Simulation summary

Within PET-OMAD-S (machine-learned potential), B2AsSb (space group R3m) is found to have a Hill shear modulus of 82.59 GPa, a Young's modulus (Voigt–Reuss–Hill average) of 199.3 GPa, a C11 of 228.9 GPa, a C12 of 57.40 GPa, a C13 of 47.83 GPa and a C33 of 256.0 GPa.
Within HSE06+D3(BJ), B2 C8 Hg1 N8 (space group P-3m1, #164) is found to have an incompressibility of 17 GPa.
Within r2SCAN, Mg2HgZnTe4 (space group R3m) is found to have a unit cell dimension a of 4.529 Å, a unit-cell edge length c of 44.44 Å, a density of 5.205 g/cc and an average distance from each atom to its closest neighbor of 2.750 Å.
Within r2SCAN, WRu2 (space group P63/mmc) is found to have a density of 14.91 g/cc, an average distance from each atom to its closest neighbor of 2.684 Å, a unit cell dimension a of 2.750 Å, a unit-cell edge length c of 13.12 Å and an average of the 12 shortest interatomic distances from the W site of 2.736 Å.
Within PBEsol on HSE06 bands + SOC, ordered CaS0.5Te0.5 (space group P4/mmm, #123) is found to have a directionally averaged electron mobility at 300 K of 51.60 cm2/V·s, an electron mobility (⊥ c, 300 K) of 65.86 cm2/V·s and a μ_e,∥c (300 K) of 23.09 cm2/V·s.
C2 Si1 Zr1 (space group P3m1, #156) was studied in PBEsol, where its formation energy per atom equals -0.01 eV/atom.
Within r2SCAN+D3(BJ)-ATM, quicklime (CaO) (biaxial ε_∥ = +0.8%, (111) plane) is found to have a lowest optical-branch frequency at the BZ center (negative for an imaginary mode) of 281.4 1/cm, an average ε_∞ of 3.523, a n_avg (long-wavelength limit, mean over directions) of 1.877 and a birefringence Δn (n_e − n_o) of -0.006. Experiment gives unstrained CaO (lime, cubic, Fm-3m) a refractive index of 1.837 (at 589 nm). Experiment gives unstrained CaO (rocksalt, Fm-3m) an electronic permittivity of 3.33.
N2 Na1 Ta1 (space group R-3m, #166) (at 10 GPa) was studied in PBEsol, where its lowest optical-branch frequency at the BZ center (negative for an imaginary mode) equals 121.5 1/cm, its directionally averaged lattice thermal conductivity κ_L at 300 K equals 9.379 W/m-K, its κ_lat ⊥ c at 300 K equals 10.86 W/m-K, its c-axis κ_lat at 300 K equals 6.420 W/m-K and its isotopically pure lattice thermal conductivity κ_pure at 300 K, averaged over x, y and z equals 9.379 W/m-K.
ZrNbCN (space group P21/m) was studied in r2SCAN, where its λ equals 0.729 and its mean free path of electrons at 300 K equals 3.975 nm.
Within LDA, ZnMn4S2Te3 (space group R3m) (on the lattice of ZnCd4S2Te3) is found to have a calculated energy band gap of 0.00 eV.
ordered GeAs0.25P0.75 (space group I4mm, #107) (at 3 GPa) was studied in PBEsol (remark: without LO-TO splitting), where its highest-frequency Γ mode without LO–TO splitting equals 331 1/cm.
O1 S2 W1 (space group P6/mmm, #191) was studied in HSE06, where its C33 equals 431.0 GPa, its C44 equals 39.29 GPa, its highest Γ-point phonon frequency of the simulation cell equals 509.1 1/cm, its VRH Poisson's ratio equals 0.235, its longitudinal wave speed c_L in a polycrystal equals 6.509 km s⁻¹ and its transverse elastic wave velocity in the polycrystal equals 3.830 km s⁻¹.
RuAsP (space group Pmn21) (+3% biaxial strain in the (001) plane) was studied in HSE06, where its calculated min. direct gap equals 1.383 eV.
B7P2As3Sb2 (space group R3m) (+3.6% biaxial strain in the (11-20) plane) was studied in GFN1-xTB (tight binding), where its volume per atom equals 14.5 Å3/atom.
Cd6 Hg1 Se3 Te4 (space group R3m, #160) was studied in PBEsol, where its lowest optical-branch frequency at the BZ center (negative for an imaginary mode) equals 15.20 1/cm, its directionally averaged lattice thermal conductivity κ_L at 300 K equals 1.998 W/m-K, its κ_lat ⊥ c at 300 K equals 2.141 W/m-K, its c-axis κ_lat at 300 K equals 1.713 W/m-K and its isotopically pure lattice thermal conductivity κ_pure at 300 K, averaged over x, y and z equals 2.014 W/m-K.
Ge5 S1 Se3 Te1 (space group R3m, #160) was studied in r2SCAN, where its electron effective mass m* equals 0.25 m₀.
Within HSE06, GaNbO4 (space group C2/m) is found to have a calculated min. direct gap of 5.409 eV.
Within PBEsol, Ba1 Bi1 Ca1 F1 (space group P4/nmm, #129) is found to have an incompressibility of 33 GPa.
SiGe7 (space group P-4m2) was studied in HSE06 (remark: without LO-TO splitting), where its highest-frequency Γ mode without LO–TO splitting equals 404 1/cm.
Within SCAN+rVV10, Cu1 O4 Sr2 (space group I4/mmm, #139) (at 4 GPa) is found to have an electronic DOS in a window of about ±0.2 eV centered on the Fermi energy of 0.300 states/eV per atom.
Within r2SCAN, Cd2 S3 Se1 Zn2 (space group R3m, #160) (remark: without LO-TO splitting) is found to have a highest-frequency Γ mode without LO–TO splitting of 328 1/cm.
Within PET-OMat-S (machine-learned potential), Mg2 S3 Se2 Zn3 (space group R3m, #160) is found to have a formation energy per atom of -0.98 eV/atom.
lithium platinate (Li2PtO3) (space group C2/m, #12) (+0.75% [100] uniaxial strain) was studied in r2SCAN (remark: without LO-TO splitting), where its highest-frequency Γ mode without LO–TO splitting equals 605 1/cm.
TiZrPbSe6 (space group R3) was studied in vdW-DF3-opt2, where its formation energy per atom equals -0.82 eV/atom.
MoFe3 (space group I4/mmm) was studied in SCAN+rVV10 (remark: doubtful: it relaxed to a cell whose proportions differ from the given one's by over 8%), where its calculated energy band gap equals 0.00 eV.
silver tetrachloroaurate (AgAuCl4) (space group C2/c, #15) was studied in r2SCAN+D3(BJ)-ATM+SOC, where its formation energy per atom equals -0.58 eV/atom.
Within HSE06, O4 Pb1 Si1 (space group P-421m, #113) is found to have a calculated energy band gap of 1.67 eV.
Bi2 In2 Si1 (space group C2/m, #12) was studied in PET-OMat-S (machine-learned potential), where its Hill shear modulus equals 3.59 GPa, its Young's modulus (Voigt–Reuss–Hill average) equals 10.45 GPa, its VRH Poisson's ratio equals 0.454, its longitudinal wave speed c_L in a polycrystal equals 2.367 km s⁻¹, its transverse elastic wave velocity in the polycrystal equals 0.687 km s⁻¹ and its elastic Debye temperature θ_D equals 75.49 K.
NaLi2LaSb2 (space group P-3m1) was studied in r2SCAN, where its volume per atom equals 24.6 Å3/atom.
Within HSE03, L12 TiAl3 (space group Pm-3m) (+1% biaxial strain in the (001) plane) (remark: without LO-TO splitting) is found to have a highest-frequency Γ mode without LO–TO splitting of 348 1/cm.
Within PBEsol, gallium(III) nitride (GaN) (space group P63/mmc, #194) is found to have a formation energy per atom of -0.04 eV/atom. Measurements on GaN (P63mc) find a formation enthalpy of -160 kJ/mol.
Ga1 Ta3 (space group Pm-3n, #223) was studied in AM05, where its formation energy per atom equals -0.11 eV/atom.